Calculated properties

PbSnHfTiO6 in F-43m
functional: LAK
hole mass (harmonic mean over directions): 0.463 m_e

InAl3P2As2 in P3m1, at the lattice parameters of GaAl3P2As2
functional: r²SCAN+D3(BJ)
hole mass (harmonic mean over directions): 0.315 m_e

aluminium antimonide, ε_biax = +1% in the (111) plane
functional: DFT-PBEsol
hole mass (harmonic mean over directions): 0.175 m_e
energy relative to the unstrained cell: 2.022 meV/atom
mean in-plane stress, positive in tension: 1.120 GPa
measured: unstrained AlSb (F-43m): hole mass 0.39 m_e

VCoSi in F-43m, ε_biax = -1% in the (001) plane
functional: DFT-r2SCAN
remark: doubtful
hole mass (harmonic mean over directions): 0.699 m_e

BiInSb4Te9, two-dimensional structure, -0.8% in-plane biaxial strain
functional: DFT-PBE
hole mass (harmonic mean over directions): 0.363 m_e

Ge3Si3N8 in P-6, +3% uniaxial strain along [0001]
functional: PBE+D3(BJ)
hole mass (harmonic mean over directions): 1.152 m_e

AlNbO4 in P21/c, at 6 GPa
functional: DFT-PBEsol
hole mass (harmonic mean over directions): 1.608 m_e

BaNi2Sb2O8 in R3
functional: TPSS
remark: doubtful
hole mass (harmonic mean over directions): 7.095 m_e